DFT-r2SCAN gives the Cl_Se–H_i center in zinc blende ZnSe (charge state 0, C_2v symmetry) a mean distance from H to 2 Zn neighbours (for the defect's H, 64-site cell, one k-point) of 1.693 Å, a mean distance from Cl to 2 Zn neighbours (for the defect's Cl, 64-site cell, one k-point) of 2.367 Å and a net spin moment of 0 μB.